| crystal | space group | case | functional | calculated band gap [eV] |
|---|---|---|---|---|
| Ru2PtAl3 | - | (101)-cut slab, about 11 Å thick ({310} on the underlying cubic axes), with Si for the outermost Al | DFT-PBEsol | 0.0 |
| CoPt4Zn | P4/mmm | - | PBEsol+DMFT | 0.0 |